DFT results

BiBa2 (space group No. 139) by optB88-vdW => density ρ 6.03 g/cc, signed distance to the hull of all other phases (positive above) 9 meV per atom, DOS at the Fermi level 0.57 per eV per atom
Ta54F (space group No. 123), ISPIN = 1 by r2SCAN meta-GGA => density ρ 16.52 g/cc, cohesion energy 7.86 eV/atom, DOS at the Fermi level 1.113 per eV per atom
SnAg2Se2S (space group No. 36) by r2SCAN+rVV10 => density ρ 5.58 g/cc, signed distance to the hull of all other phases (positive above) 39 meV per atom, cohesion energy 3.31 eV/atom
Ca4LuO10B3 (space group No. 8) by r2SCAN meta-GGA => density ρ 3.99 g/cc, signed distance to the hull of all other phases (positive above) 6 meV per atom, cohesion energy 6.52 eV/atom
V2Mg2O7 (space group No. 15) by r2SCAN+rVV10 => density ρ 3.05 g/cc, signed distance to the hull of all other phases (positive above) 22 meV per atom, cohesion energy 5.83 eV/atom; vs experiment: V2Mg2O7 (triclinic, P-1): density 3.26 g/cm³ (calculated from X-ray cell)
Ca2Ir3Al9 (space group Cmcm) by r2SCAN meta-GGA => density ρ 6.33 g/cc, signed distance to the hull of all other phases (positive above) -68 meV per atom, cohesion energy 4.94 eV/atom, DOS at the Fermi level 0.33 per eV per atom
Ag3GdSe3 (space group No. 148) by r2SCAN meta-GGA => density ρ 7.09 g/cc, signed distance to the hull of all other phases (positive above) 15 meV per atom, cohesion energy 3.73 eV/atom
Zr4CuSe8 (space group No. 216) by r2SCAN meta-GGA => density ρ 5.47 g/cc, signed distance to the hull of all other phases (positive above) 25 meV per atom, cohesion energy 5.04 eV/atom, DOS at the Fermi level 0.31 per eV per atom
NbHoO4 (space group No. 15) by r2SCAN+rVV10 => density ρ 7.43 g/cc, signed distance to the hull of all other phases (positive above) -122 meV per atom
GaHgSbTe (space group No. 160) by r2SCAN+rVV10 => density ρ 6.88 g/cc, signed distance to the hull of all other phases (positive above) 29 meV per atom, cohesion energy 2.45 eV/atom, DOS at the Fermi level 0.00 per eV per atom
GaV3C (space group No. 63) by r2SCAN meta-GGA => density ρ 6.49 g/cc, signed distance to the hull of all other phases (positive above) 15 meV per atom, cohesion energy 5.38 eV/atom, DOS at the Fermi level 0.54 per eV per atom
Ni3Hf2Si (space group No. 166) by r2SCAN meta-GGA => density ρ 11.39 g/cc, signed distance to the hull of all other phases (positive above) 77 meV per atom, cohesion energy 5.85 eV/atom, DOS at the Fermi level 0.72 per eV per atom
ZrNiAl-type RuScSi by r2SCAN meta-GGA => density ρ 6.28 g/cc, signed distance to the hull of all other phases (positive above) -89 meV per atom, cohesion energy 5.97 eV/atom, DOS at the Fermi level 0.21 per eV per atom
Mg3SeS2 (space group No. 9) by r2SCAN meta-GGA => density ρ 2.51 g/cc, signed distance to the hull of all other phases (positive above) 27 meV per atom, cohesion energy 3.84 eV/atom
ZnDyCsTe3 (space group No. 63) by r2SCAN+rVV10 => density ρ 5.81 g/cc, signed distance to the hull of all other phases (positive above) -22 meV per atom; vs experiment: density 5.803 g/cm³ (orthorhombic, 153 K, calculated from X-ray cell)
Sc31InO32(O2)16 (space group Cm) by r2SCAN meta-GGA => density ρ 4.14 g/cc, signed distance to the hull of all other phases (positive above) 81 meV per atom, cohesion energy 6.31 eV/atom
Pt3Rh2 (space group No. 139) by r2SCAN meta-GGA => density ρ 17.84 g/cc, signed distance to the hull of all other phases (positive above) 4 meV per atom, cohesion energy 5.61 eV/atom, DOS at the Fermi level 1.28 per eV per atom
Ni6La3Si2 (space group No. 229) by r2SCAN meta-GGA => density ρ 7.56 g/cc, signed distance to the hull of all other phases (positive above) 79 meV per atom, cohesion energy 4.94 eV/atom, DOS at the Fermi level 0.45 per eV per atom
IrDy6O12 (space group No. 148) by r2SCAN+rVV10 => density ρ 8.91 g/cc, signed distance to the hull of all other phases (positive above) -31 meV per atom
SnSb4Se4 (space group No. 164) by r2SCAN+rVV10 => density ρ 6.03 g/cc, signed distance to the hull of all other phases (positive above) 28 meV per atom, cohesion energy 3.07 eV/atom, DOS at the Fermi level 0.01 per eV per atom
Pd3YP2 (space group No. 12) by r2SCAN meta-GGA => density ρ 7.92 g/cc, signed distance to the hull of all other phases (positive above) 25 meV per atom, cohesion energy 4.82 eV/atom, DOS at the Fermi level 0.34 per eV per atom
Sn6CuSr2 (space group No. 38) by r2SCAN+rVV10 => density ρ 6.30 g/cc, signed distance to the hull of all other phases (positive above) 24 meV per atom, cohesion energy 3.60 eV/atom, DOS at the Fermi level 0.34 per eV per atom
GaRh (space group No. 221), ISPIN = 1 by r2SCAN meta-GGA => density ρ 10.37 g/cc, cohesion energy 4.85 eV/atom, DOS at the Fermi level 0.277 per eV per atom
LaGeBO5 stillwellite (space group No. 144) by r2SCAN meta-GGA => density ρ 5.14 g/cc, signed distance to the hull of all other phases (positive above) 3 meV per atom, cohesion energy 6.27 eV/atom
CsAlBr4 (space group Pnma) by r2SCAN+rVV10 => density ρ 3.64 g/cc, signed distance to the hull of all other phases (positive above) 5 meV per atom, cohesion energy 3.37 eV/atom
Mn2Sc2C3 (space group No. 12) by r2SCAN meta-GGA => density ρ 4.76 g/cc, signed distance to the hull of all other phases (positive above) 41 meV per atom, cohesion energy 5.73 eV/atom, DOS at the Fermi level 0.34 per eV per atom
InScS3 (space group No. 2) by r2SCAN+rVV10 => density ρ 3.74 g/cc, signed distance to the hull of all other phases (positive above) 73 meV per atom, cohesion energy 4.64 eV/atom
ordered Mg0.5Cd0.5Te0.75Se0.25 (space group No. 5) by r2SCAN meta-GGA => density ρ 4.68 g/cc, signed distance to the hull of all other phases (positive above) 38 meV per atom, cohesion energy 2.74 eV/atom
NiTi2 (space group No. 227) by DFT-LDA => density ρ 6.14 g/cc, signed distance to the hull of all other phases (positive above) 26 meV per atom, DOS at the Fermi level 1.31 per eV per atom
CsCl-type AuLi by r2SCAN meta-GGA => density ρ 11.44 g/cc, signed distance to the hull of all other phases (positive above) -32 meV per atom, cohesion energy 3.03 eV/atom, DOS at the Fermi level 0.22 per eV per atom
Ba4ZrN4 (space group P-1) by r2SCAN+rVV10 => density ρ 5.80 g/cc, cohesion energy 4.86 eV/atom
GaMnGe (space group No. 129) by r2SCAN+rVV10 => density ρ 6.98 g/cc, signed distance to the hull of all other phases (positive above) 33 meV per atom, cohesion energy 3.66 eV/atom, DOS at the Fermi level 0.37 per eV per atom